DFT results

amorphous InGaZnO4 quenched at 270 K/ps, O atom (bonded to 2 In and 1 Ga; 3.12 Å from the defect) at an O vacancy (charge 0; the missing O was bonded to 2 In, 1 Ga and 1 Zn; nearest metals Zn at 1.8 Å, In at 1.9 Å, In at 2.7 Å, Ga at 3.3 Å and Ga at 3.5 Å); r²SCAN (remark: not checked against measurements; a learned potential made the glass; includes a lasting rearrangement of the glass; with the core hole its sign may differ); initial-state O 1s binding-energy shift (relative to its element's mean in the defect-free film): 0.48 eV; initial-state O 1s binding-energy shift (relative to the same atom without the defect): 0.02 eV